First-principles data

| Formula | Symmetry | Case | Functional | Result |
|---|---|---|---|---|
| tetragonal SnPbO₂ | #99 | 2D form, 1-layer | rev-vdW-DF2 | cleaving energy 0.44 J/m2 |
| tetragonal WSiO₄ | #119 | Al-on-W substitution, on 1 of 4 sublattice sites | DFT (PBE) | a 5.987 Å; unit-cell parameter c 6.262 Å; average distance from the dopant site to its 4 nearest neighbors 1.756 Å; volumetric strain based on volume per atom 6.387 % |